DFT results

the reaction Rh(MeCp)* + O* → Rh(cyclo[C(CH2)CHCHCHCH])* + OH* on Rh(100) was studied in optB88-vdW//rev-vdW-DF2 (remark: the same calculation in rev-vdW-DF2 missed its lab check; a ligand is bound by another atom than usual; an adsorbate's ring lies on the surface, and has nearly left its metal; the barrier may be far too high, as the path may not begin at the reactant's lowest pose), where its activation barrier from the separately adsorbed reactants equals 1.07 eV. the step CH3OH* + O* → CH3O* + OH* on Mo(110) with a preadsorbed O coverage of 6.2 nm⁻² (1.12 nm² cell) was studied in rev-vdW-DF2 (remark: this method missed its lab check on clean surfaces' barriers), where its activation barrier from the separately adsorbed reactants equals 0.40 eV, its reverse activation barrier from the separately adsorbed products equals 0.91 eV and its energy of the transition state less that on the clean surface, both relative to the gas equals 0.46 eV.